First-principles data

Pr2InGe2(211) (P4/mbm, No. 127)
functional: DFT (r2SCAN)
work function Φ: 3.59 eV

SrMo2O5(SeO3)2 (P-1, No. 2)
functional: hybrid DFT (HSE06)
net magnetization: 0.00 Bohr magnetons per atom